{"formula": "the reaction H2* → 2 H* on Rh(111) precovered with 9.9 CO per nm²", "case": "1.01 nm² cell", "xc": "harmonic transition-state theory on optB88-vdW//rev-vdW-DF2", "remark": "the same calculation in rev-vdW-DF2 missed its lab check on clean surfaces' barriers", "log10 of the forward rate constant in s⁻¹ (200 °C)": 12.3, "log10 of the forward rate constant in s⁻¹ (300 °C)": 12.4, "log10 of the forward rate constant in s⁻¹ (400 °C)": 12.5, "log10 of the backward rate constant in s⁻¹ (300 °C, per site at unit coverages)": 8.2, "log10 of the reaction probability per collision from the gas (300 °C, if the layer doesn't block it)": -2.0}